Calculated properties

| crystal | symmetry | case | method | result |
|---|---|---|---|---|
| Ni5Ge | - | (100) film, about 11 Å thick, with Pt for the outermost Ni | HISS | calculated energy band gap 0.00 eV |
| CuIn2Sb2 | P21/c | - | rev-vdW-DF2 | DOS within ~0.2 eV of EF 0.360 states/eV per atom |
| SrRhGe3 | I4mm | Ge_Rh^{×}, 25-atom supercell, referenced to the pure elements | PET-OMat-S (machine-learned potential) | defect formation enthalpy ΔHf 1.79 eV |
| kesterite Ag2ZnGeSe4 | - | Sn_Ge, substituted fraction x = 1/5 | MACE-MPA-0 (machine-learned potential) | ΔE_sub -0.26 eV |
| Sr2AgBi | Fm-3m | - | PBEsol+D3(BJ) | polycrystalline longitudinal sound velocity 3.343 km s⁻¹; polycrystalline transverse sound velocity 1.972 km s⁻¹; ΘD (elastic) 210.6 K |
| ordered Rb0.5Li0.5Cl | Cmcm | (1 0 0)-oriented surface, 10.2 Å slab | HSE | surface energy per unit area 0.23 J m-2 |
| ErAgSi | P-62m | - | GGA-PBEsol | calculated energy band gap 0.00 eV |
| thallium oxychloride (TlOCl) | - | I_Cl in a sheet, substituted fraction x = 1/8 | HSE | calculated largest energy gap near the Fermi level 2.193 eV; calculated ε(lowest unoccupied) − ε(highest occupied) 2.193 eV |